r2SCAN+U, scaled to measurement gives BeMgF4 in I4_1/a a r2SCAN+U-derived photon energy of Mn(II) emission of 2.33 eV.
r2SCAN+U+rVV10 predicts that Mn2O5Se in P-1 has a compression modulus of 53 GPa.
r2SCAN meta-GGA gives NiAs2 (nickel diarsenide) in Pbca a lowest energy change on exchanging the positions of two dissimilar atoms of 2.75 eV.
r2SCAN meta-GGA gives BeK2SiS4 in P2/c a magnetization M of 0.00 μB/atom.